Calculated properties

Formula	Space group	System	Functional	Result
Fe<sub>4</sub>Ge<sub>7</sub>Ru<sub>12</sub>Ta<sub>2</sub>V<sub>6</sub>Zn	F-43m	-	DFT-r2SCAN	magnetic moment per atom 0.00 Bohr magnetons per atom
AlMn<sub>9</sub>Nb<sub>3</sub>Sc<sub>2</sub>	Imma	double counting: fixed, bands: r2scan, kelvin: 600	r²SCAN+DMFT at 600 K with a fixed double counting	percentage of magnetic-ion-derived states at the poorer edge of the DMFT gap E<sub>g</sub>, reported as 0 if E<sub>g</sub> is zero or set by a wide band 0.00 %